Simulation summary

Formula & Symmetry & Method & Theoretical E_g^SOC [eV] \\
\hline
Mg6InBi5 intermetallic & P-1, no. 2 & hybrid DFT (HSE06) & 0.00 \\
TiAu2Zn3 & C2/m & DFT (r2SCAN) & 0.00 \\
MgPt3Ga3 intermetallic & R-3, no. 148 & DFT (r2SCAN) & 0.00 \\
Cu12Sb3AsS16 & Amm2, no. 38 & hybrid DFT (HSE06) & 0.47 \\
La6Mg5Sn intermetallic & Cmmm, no. 65 & DFT (r2SCAN) & 0.00 \\
Fe4Rh2Pd2Pt intermetallic & C2/m, no. 12 & DFT (r2SCAN) & 0.00 \\
rubidium mercury iron bromide RbHgFe2Br8 & P-1, no. 2 & hybrid DFT (HSE06) & 1.91 \\
YNiSb2 & P4/nmm & DFT (r2SCAN) & 0.00 \\